{"formula": "MoIrZn", "sg": "P4mm, no. 99", "xc": "PET-OMAD-S (machine-learned potential)", "remark": "without LO-TO splitting", "highest Γ-point phonon frequency [cm⁻¹]": 256}
{"formula": "Hf3S3Se2Te", "sg": "R3", "xc": "PET-OMAD-S+D3(BJ) (machine-learned potential)", "remark": "without LO-TO splitting", "highest Γ-point phonon frequency [cm⁻¹]": 303}
{"formula": "GeF4", "sg": "I-43m, no. 217", "xc": "HSE06+D3", "remark": "without LO-TO splitting", "highest Γ-point phonon frequency [cm⁻¹]": 758}
{"formula": "Sr3S2Se", "sg": "P-3m1", "xc": "DFT-PBEsol", "remark": "without LO-TO splitting", "highest Γ-point phonon frequency [cm⁻¹]": 254}
{"formula": "FePt3", "sg": "I4/mmm, no. 139", "xc": "DFT-PBEsol", "remark": "without LO-TO splitting", "highest Γ-point phonon frequency [cm⁻¹]": 194}
{"formula": "CuHg2GaTe3S", "sg": "Cm", "case": "+2.4% biaxial strain in the (001) plane", "xc": "DFT-r2SCAN", "remark": "without LO-TO splitting", "highest Γ-point phonon frequency [cm⁻¹]": 279}
{"formula": "K2SrI4", "sg": "C2/m, no. 12", "xc": "DFT-PBEsol", "remark": "without LO-TO splitting", "highest Γ-point phonon frequency [cm⁻¹]": 136}
{"formula": "NaCaLuH6", "sg": "P-6", "case": "-1.5% biaxial strain in the (0001) plane, other dimensions held", "xc": "DFT-r2SCAN", "remark": "without LO-TO splitting", "highest Γ-point phonon frequency [cm⁻¹]": 1287}
{"formula": "InGa3Te3S", "sg": "P3m1", "case": "-2% biaxial strain in the (0001) plane", "xc": "HSE06+D3", "remark": "without LO-TO splitting", "highest Γ-point phonon frequency [cm⁻¹]": 297}
{"formula": "NbWSeTe3", "sg": "P3m1, no. 156", "xc": "r2SCAN+rVV10", "remark": "without LO-TO splitting", "highest Γ-point phonon frequency [cm⁻¹]": 282}
{"formula": "CrGaV2O8", "sg": "C2/m", "xc": "SevenNet-l3i5 (machine-learned potential)", "remark": "without LO-TO splitting", "highest Γ-point phonon frequency [cm⁻¹]": 889}
{"formula": "trigonal Se", "case": "pressure: 2 GPa", "xc": "r2SCAN+D3(BJ)", "remark": "without LO-TO splitting", "highest Γ-point phonon frequency [cm⁻¹]": 217, "expt.": "Se (trigonal, P3121) at ambient pressure: highest zone-centre phonon 29.5 meV (A1 mode, Raman)"}
{"formula": "ordered AlP0.8As0.2", "sg": "Imm2, no. 44", "xc": "PET-OMAD-S (machine-learned potential)", "remark": "without LO-TO splitting", "highest Γ-point phonon frequency [cm⁻¹]": 439}
{"formula": "AgHg2GaSe4", "sg": "I-42m, no. 121", "xc": "DFT-r2SCAN", "remark": "without LO-TO splitting", "highest Γ-point phonon frequency [cm⁻¹]": 232}
{"formula": "LaAgO3", "sg": "Ama2, no. 40", "case": "constrained to the LaCuO3 lattice", "xc": "DFT-HSE06", "remark": "without LO-TO splitting", "highest Γ-point phonon frequency [cm⁻¹]": 696}
{"formula": "RbAsS2", "sg": "Cc, no. 9", "case": "biaxially strained by +2% in the (010) plane", "xc": "DFT-PBEsol", "remark": "without LO-TO splitting", "highest Γ-point phonon frequency [cm⁻¹]": 425}